First-principles data

| Crystal | Case | Theory | Calculated widest gap near the Fermi level [eV] | Calculated gap between filled and empty levels [eV] |
|---|---|---|---|---|
| GST124 (GeSb₂Te₄) | substitutional Si impurity at the Sb site (Si_Sb) (site 2 of 2) in a sheet, 12.5% Si | DFT (PBE) | 0.437 | 0.000 |